According to r2SCAN+D3(BJ)-ATM, the (11-20) surface plane of ZnAu<sub>4</sub>LaMg<sub>2</sub> [R-3m, #166] (6.8 Å film) has a D(E) averaged from about 0.2 eV below to about 0.2 eV above E<sub>F</sub> of 0.569 states/eV per atom.

According to PBEsol, the point defect Cd<sub>Au</sub> in Au<sub>2</sub>Y [I4/mmm, #139] (1 in 18) has a ΔE<sub>sub</sub> of 0.79 eV.

At the PBEsol level, the (1 1 0) surface plane of RhMnSb [F-43m, #216] (8.5 Å film) shows a surface energy σ of 1.43 J/m^2.

According to HSE06, the (1 0 0) surface plane of CuPtW [P4/nmm, #129] (4.1 Å film) has an E<sub>vac</sub> − E<sub>F</sub> of 4.59 eV.

According to SCAN+rVV10, a sheet of SiTe [Cmc2<sub>1</sub>, #36] (2 layers) has a cleavage energy E<sub>cl</sub> of 0.28 J/m^2.

At the WC level, the (0001) surface plane of Ni<sub>2</sub>SnSe<sub>3</sub> [P-3m1, #164] (10.1 Å film) shows an E<sub>vac</sub> − E<sub>F</sub> of 4.58 eV.

According to PBEsol, Zn<sub>2</sub>HgCdTe<sub>4</sub> [Cm, #8] has a hole effective mass (harmonic mean over directions) of 0.133 m0, a shear modulus (VRH average) of 17.58 GPa, a Hill-averaged Young's modulus of 46.66 GPa, a Poisson's ratio (Voigt–Reuss–Hill average) of 0.327 and an isotropic aggregate V<sub>P</sub> of 3.272 km s⁻¹.

According to Stillinger-Weber (force field), Cd4Zn4Te3S5 [Cm] has a shear modulus (VRH average) of 33.93 GPa, a Hill-averaged Young's modulus of 87.59 GPa, a highest zone-center phonon frequency of the computed cell of 421.7 cm^-1, a CdZnTe<sub>2</sub>–CdZnS<sub>2</sub> mixing energy (P3m1 endmembers as reference) of 27.62 meV per atom, a Poisson's ratio (Voigt–Reuss–Hill average) of 0.291 and an isotropic aggregate V<sub>P</sub> of 4.742 km s⁻¹.

According to rVV10, the neutral point defect Mo<sub>Te</sub> (site 2 of 5) in Mo<sub>3</sub>WSe<sub>3</sub>Te<sub>5</sub> [P1, #1] (24-atom cell, from the pure elements) (remark: doubtful: it relaxed to a cell whose proportions differ from the given one's by over 8%) has an E<sub>f</sub> of 4.05 eV.

According to BEEF-vdW, V4ZnAlC2 [P-6m2] has a D(E) averaged from about 0.2 eV below to about 0.2 eV above E<sub>F</sub> of 0.615 states/eV per atom.

At the HSE06 level, a neutral Sb-on-Ga antisite (site 1 of 2) in InGaSb2 [R3m] (32-atom cell, from the pure elements) (remark: doubtful: it includes the strain energy of another functional's geometry) shows an E<sub>f</sub> of 1.81 eV.

According to r2SCAN+D3(BJ), the neutral point defect V<sub>As</sub> (site 2 of 2) in AsSeS [P1, #1] (36-atom cell, from the pure elements) (remark: doubtful) has an E<sub>f</sub> of 1.16 eV.